First-principles data

At the r²SCAN level, V$_2$Co$_3$Ni$_3$ (Pmmm) shows an intensity reflection coefficient at 450 nm of 68 %, an intensity reflection coefficient at 550 nm of 66 %, an intensity reflection coefficient at 633 nm of 69 % and an intensity reflection coefficient at 650 nm of 69 %. At the r²SCAN level, Y$_3$PdO (Cmcm) shows an intensity reflection coefficient at 450 nm of 34 %, an intensity reflection coefficient at 550 nm of 53 %, an intensity reflection coefficient at 633 nm of 57 % and an intensity reflection coefficient at 650 nm of 56 %. According to r²SCAN, Ti$_5$NbIn$_4$ (P4/mmm) has an intensity reflection coefficient at 450 nm of 50 %, an intensity reflection coefficient at 550 nm of 52 %, an intensity reflection coefficient at 633 nm of 55 % and an intensity reflection coefficient at 650 nm of 55 %. At the r²SCAN level, Ba$_2$Pd$_4$Ga$_3$Ge (P$\bar{4}$m2) shows an intensity reflection coefficient at 450 nm of 49 %, an intensity reflection coefficient at 550 nm of 68 %, an intensity reflection coefficient at 633 nm of 68 % and an intensity reflection coefficient at 650 nm of 69 %. According to r²SCAN, Zr$_3$NiRh$_2$Al$_3$ (P$\bar{6}$2m) has an intensity reflection coefficient at 450 nm of 55 %, an intensity reflection coefficient at 550 nm of 61 %, an intensity reflection coefficient at 633 nm of 56 % and an intensity reflection coefficient at 650 nm of 56 %. At the r²SCAN level, ordered Ta$_{0.5}$Nb$_{2.5}$Sb (P$\bar{4}$m2) shows an intensity reflection coefficient at 450 nm of 56 %, an intensity reflection coefficient at 550 nm of 57 %, an intensity reflection coefficient at 633 nm of 55 % and an intensity reflection coefficient at 650 nm of 55 %. According to r²SCAN, full-Heusler ScPd$_2$Pb has an intensity reflection coefficient at 450 nm of 37 %, an intensity reflection coefficient at 550 nm of 39 %, an intensity reflection coefficient at 633 nm of 54 % and an intensity reflection coefficient at 650 nm of 58 %. According to r²SCAN, Ag$_4$AuZn (Amm2) has an intensity reflection coefficient at 450 nm of 76 %, an intensity reflection coefficient at 550 nm of 89 %, an intensity reflection coefficient at 633 nm of 90 % and an intensity reflection coefficient at 650 nm of 90 %. According to r²SCAN, Ag$_4$AuGa$_3$ (I4/mmm) has an intensity reflection coefficient at 450 nm of 78 %, an intensity reflection coefficient at 550 nm of 79 %, an intensity reflection coefficient at 633 nm of 82 % and an intensity reflection coefficient at 650 nm of 82 %. According to r²SCAN, Sc$_5$Pd$_6$Al (Immm) has an intensity reflection coefficient at 450 nm of 28 %, an intensity reflection coefficient at 550 nm of 38 %, an intensity reflection coefficient at 633 nm of 54 % and an intensity reflection coefficient at 650 nm of 58 %. At the r²SCAN level, Ca2Pd6BiSb (C2/m) shows an intensity reflection coefficient at 450 nm of 52 %, an intensity reflection coefficient at 550 nm of 56 %, an intensity reflection coefficient at 633 nm of 60 % and an intensity reflection coefficient at 650 nm of 61 %. At the r²SCAN level, SrMgPd (P4/nmm) shows an intensity reflection coefficient at 450 nm of 49 %, an intensity reflection coefficient at 550 nm of 62 %, an intensity reflection coefficient at 633 nm of 70 % and an intensity reflection coefficient at 650 nm of 71 %. According to r²SCAN, ordered Zr$_{0.5}$Ti$_{0.5}$Cr$_2$ (F$\bar{4}$3m) has an intensity reflection coefficient at 450 nm of 57 %, an intensity reflection coefficient at 550 nm of 59 %, an intensity reflection coefficient at 633 nm of 61 % and an intensity reflection coefficient at 650 nm of 61 %. According to r²SCAN, Nb12PtIn3 (Pmmm) has an intensity reflection coefficient at 450 nm of 58 %, an intensity reflection coefficient at 550 nm of 62 %, an intensity reflection coefficient at 633 nm of 64 % and an intensity reflection coefficient at 650 nm of 64 %. According to r²SCAN, MgPt$_5$P (P4/mmm) has an intensity reflection coefficient at 450 nm of 62 %, an intensity reflection coefficient at 550 nm of 61 %, an intensity reflection coefficient at 633 nm of 61 % and an intensity reflection coefficient at 650 nm of 61 %. According to r²SCAN, Li2SrZn2Ge2 (R-3m) has an intensity reflection coefficient at 450 nm of 41 %, an intensity reflection coefficient at 550 nm of 44 %, an intensity reflection coefficient at 633 nm of 41 % and an intensity reflection coefficient at 650 nm of 40 %. At the r²SCAN level, Ca$_2$ScHfAs$_4$ (P2/m) shows an intensity reflection coefficient at 450 nm of 30 %, an intensity reflection coefficient at 550 nm of 38 %, an intensity reflection coefficient at 633 nm of 38 % and an intensity reflection coefficient at 650 nm of 38 %. At the r²SCAN level, Lu$_5$In$_3$ (P6$_3$/mcm) shows an intensity reflection coefficient at 450 nm of 43 %, an intensity reflection coefficient at 550 nm of 60 %, an intensity reflection coefficient at 633 nm of 55 % and an intensity reflection coefficient at 650 nm of 55 %. According to r²SCAN, CaAg$_3$In$_2$ (P6$_3$/mmc) has an intensity reflection coefficient at 450 nm of 73 %, an intensity reflection coefficient at 550 nm of 71 %, an intensity reflection coefficient at 633 nm of 66 % and an intensity reflection coefficient at 650 nm of 66 %. According to r²SCAN, CaRu$_2$Si$_2$ (I4/mmm) has an intensity reflection coefficient at 450 nm of 40 %, an intensity reflection coefficient at 550 nm of 49 %, an intensity reflection coefficient at 633 nm of 48 % and an intensity reflection coefficient at 650 nm of 49 %. At the r²SCAN level, Pd$_8$Zn$_2$Bi (C2/m) shows an intensity reflection coefficient at 450 nm of 55 %, an intensity reflection coefficient at 550 nm of 59 %, an intensity reflection coefficient at 633 nm of 62 % and an intensity reflection coefficient at 650 nm of 63 %. According to r²SCAN, LaEuIr$_2$B$_2$N$_2$ (P4mm) has an intensity reflection coefficient at 450 nm of 34 %, an intensity reflection coefficient at 550 nm of 43 %, an intensity reflection coefficient at 633 nm of 45 % and an intensity reflection coefficient at 650 nm of 45 %. At the r²SCAN level, ScCu2Au (I4/mmm) shows an intensity reflection coefficient at 450 nm of 42 %, an intensity reflection coefficient at 550 nm of 48 %, an intensity reflection coefficient at 633 nm of 50 % and an intensity reflection coefficient at 650 nm of 51 %. At the r²SCAN level, Zr$_3$Pt (Pm$\bar{3}$n) shows an intensity reflection coefficient at 450 nm of 60 %, an intensity reflection coefficient at 550 nm of 69 %, an intensity reflection coefficient at 633 nm of 66 % and an intensity reflection coefficient at 650 nm of 66 %.